formula  system  theory  remark  result
monoclinic (P21/c) HfO$_{2}$ with La on 6.25% and Y on 6.25% of cation sites and compensating vacancies on 3.12% of O sites  unstressed, disorder represented by a single Hf$_{28}$La$_{2}$Y$_{2}$O$_{62}$ quasirandom cell  PBEsol  not checked against measurements  calculated energy gap (counting any defect levels) 3.45 eV
a bilayer of WSSe (S-W-Se from the bottom) on WSSe (Se-W-S from the bottom) in AbA BcB stacking  sites lettered from the bottom, anions in capitals  HSE06 on r2SCAN+rVV10 geometries  not checked against measurements  calculated energy gap 1.65 eV
antipolar orthorhombic Pbca HfO$_{2}$ with 3.12% uncompensated O vacancies on the O sites  unstrained Hf$_{32}$O$_{62}$ supercell  HSE06 on r2SCAN+rVV10 geometries  not checked against measurements  calculated energy gap (counting any defect levels) 2.26 eV
(Ca, Si)-codoped w-AlN with Ca on 16.7% and Si on 16.7% of cation sites  (0001) film, in-plane biaxial strain +2%, a single quasi-random Al$_{32}$Ca$_{8}$Si$_{8}$N$_{48}$ configuration  HSE06 on r2SCAN+rVV10 geometries  this method missed its lab check  calculated energy gap (counting any defect levels) 3.50 eV